DFT results

* BiLuAgLiTe₄ (P2/m, No. 10): HSE06 theoretical band gap 0.24 eV
* Sc₂TeS (P6₃/mmc, No. 194), lattice fixed to that of Y₂TeS: BEEF-vdW DOS within ~0.2 eV of EF 0.513 states/eV per atom
* TaSi2C3 (P3m1), on the lattice of TiSi2C3: r2SCAN DOS within ~0.2 eV of EF 0.333 states/eV per atom
* CuTiP2 (P4/nmm): vdW-DF-cx V/N 13.4 A^3/atom
* SrLaAu2P2 (P-3m1): vdW-DF-cx (remark: without LO-TO splitting) highest Γ-point phonon frequency 264 cm-1
* GaCa₃N (Pm3̄m, No. 221): PBEsol (remark: doubtful: two programs disagree under PBEsol) electron-phonon interaction constant lambda 0.364
* Ti (P6/mmm), +1.5% uniaxial strain along [0001]: LDA lowest ω_opt(Γ) (< 0 if imaginary) 121.6 cm-1
* magnetite (Fe3O4) (Fd-3m), -3% uniaxial strain along [001]: SevenNet-0 (machine-learned potential) E_strain 2.460 meV atom⁻¹, uniaxial tensile stress (negative in compression) -2.268 GPa
* Zn₂SrBaGe₂ (P3̄m1, No. 164): PBEsol (remark: without LO-TO splitting) highest Γ-point phonon frequency 204 cm-1
* InTlLi₂I₄ (P2/m, No. 10): r2SCAN mean bond length between the Li site and its 6 nearest neighbours 3.073 angstrom
* KRb₂CsS₂ (P4̄m2, No. 115), uniaxial [100] strain of +3.6%: PET-OMat-S+D3(BJ) (machine-learned potential) V/N 38.9 A^3/atom
* CoWZrSi₂ (I4̄m2, No. 119), biaxially strained by +1.5% in the (110) plane: r2SCAN (remark: without LO-TO splitting) highest Γ-point phonon frequency 482 cm-1
* RuZrN (P4/nmm, No. 129): PBEsol+DMFT largest screened d-shell local moment in the paramagnetic phase 0.217 Bohr magnetons, highest instantaneous on-site magnetic moment of the d electrons 1.537 Bohr magnetons, quasiparticle mass enhancement 1/Z 1.238
* BiYO₄ (P2/c, No. 13): PET-OMat-S+D3(BJ) (machine-learned potential) lowest ω_opt(Γ) (< 0 if imaginary) 84.68 cm-1, average lattice thermal conductivity at room temperature 4.057 W/(m·K), isotropic average of the lattice thermal conductivity tensor at room temperature in the absence of isotopic disorder 4.058 W/(m·K)
* Sr₄As (Pm3̄m, No. 221): SevenNet-0 (machine-learned potential) G_VRH 8.68 GPa, Hill-averaged Young's modulus 23.18 GPa, elastic constant C11 37.93 GPa, elastic constant C12 16.12 GPa, elastic constant C44 7.45 GPa, Poisson's ratio (Voigt–Reuss–Hill average) 0.335
* SnMgNa₂Se₄ (I4̄, No. 82), at 2 GPa: r2SCAN lowest ω_opt(Γ) (< 0 if imaginary) 58.42 cm-1, average high-frequency dielectric constant 4.854, directionally averaged long-wavelength refractive index 2.203, ne − no -0.042
* RuTaP (F4̄3m, No. 216): PET-MAD-S 1.6+D3(BJ) (machine-learned potential) V/N 16.5 A^3/atom
* NbWSi (Pmmn, No. 59): r2SCAN V/N 15.7 A^3/atom
* In₃Na₃SeS₅ (P31m, No. 157), at 1.5 GPa: HSE06 theoretical smallest direct gap 2.981 eV
* OsLiCl₆ (P1̄, No. 2): HSE06 total magnetic moment per atom 0.00 Bohr magnetons per atom
* BiSb₃P₄S₄ (P1, No. 1): rVV10 V/N 27.2 A^3/atom
* HfK₂F₄BrCl (Cm, No. 8): PET-MAD-S 1.6 (machine-learned potential) V/N 21.4 A^3/atom
* Zr₄GeSi (I422, No. 97), biaxially strained by -4.5% in the (100) plane: AM05 V/N 18.0 A^3/atom
* Sn₂CuAuNi₄ (Amm2, No. 38): SevenNet-l3i5 (machine-learned potential) lowest ω_opt(Γ) (< 0 if imaginary) 56.93 cm-1